{"formula": "a-SiO2 with 4.1 F atoms/nm²", "case": "etch step (*O)2SiF2 + H(g) → (*O)SiF2• + *OH (H• breaking the Si-O back bond, from the O side), at a site with one Si that starts bonded to F at 1.56, F at 1.58, O at 1.60 and O at 1.61 Å, whose 1.61 Å bond breaks, 1.45 nm² cell", "xc": "HSE06-D3(BJ)//r2SCAN+rVV10", "remark": "not checked against measurements; one patch of a glass that a learned potential made; one site of one small amorphous model; the surface is metastable, as it has a lower form", "initial-state adsorption energy Ead (negative for binding) [eV]": -0.02}
{"formula": "Ge(111) with a single hydrogen atom chemisorbed on each first-layer germanium atom", "case": "etch step (*Ge)GeH2F + H2O(g) → *GeH + GeH2F(OH)(g) (H2O breaking the last Ge-Ge back bond), 1.25 nm² cell", "xc": "RPBE//r2SCAN+rVV10", "remark": "not checked against measurements", "initial-state adsorption energy Ead (negative for binding) [eV]": 0.06, "net energy change from isolated reactants to isolated products [eV]": 0.07, "reaction energy from separated reactants to adsorbed products [eV]": 0.21, "E_des of the gaseous product [eV]": -0.14}
{"formula": "β-Si3N4(0001) (F: 6.0 nm⁻², NH: 6.0 nm⁻²)", "case": "etch step (*N)2SiF2 + HCl(g) → (*N)SiClF2 + *NH (HCl breaking the Si-N back bond; once the site has reacted with 1 HF; the site also has a dative bond to *NH2), 1.50 nm² cell", "xc": "HSE06-D3(BJ)//r2SCAN+rVV10 with a ωB97M-V cluster correction", "remark": "not checked against measurements", "initial-state adsorption energy Ead (negative for binding) [eV]": -0.33}